We ran r2SCAN on HSE06 geometries on the V_{Si}-H_{i} associate in zinc-blende Si0.5Ge0.5 (an ordered alloy, charge -2, spin 1/2, about Cs symmetry, nucleus: Ge with 3 Si at 2.41 to 2.47 Å and 1 H at 2.69 Å, with the most spin, mean of 2 alike) (remark: the isotropic part lacks core polarization) and found that its isotropic ⁷³Ge hyperfine coupling a is -184 MHz and its axial ⁷³Ge hyperfine coupling b (A∥ = a + 2b) is -8.42 MHz.